r2SCAN run on calcium tin nitride Ca4SnN4 (space group P-1, triclinic) (remark: without LO-TO splitting) finished: top optical phonon = 632 cm⁻¹